DFT results

We ran LAK on r2SCAN geometries on an O atom (bonded to 2 Ga and 1 Zn; 3.74 Å from the defect) at an O vacancy (charge +2; the missing O was bonded to 1 Ga and 2 Zn; nearest metals Zn at 2.4 Å, Zn at 2.6 Å, Ga at 2.8 Å, Ga at 3.4 Å and Ga at 3.4 Å) in amorphous 1:3:2 indium-gallium-zinc oxide (remark: such values missed their lab check; a learned potential made the glass) and found that its C_Q (e²qQ/h) of ¹⁷O is 5.95 MHz.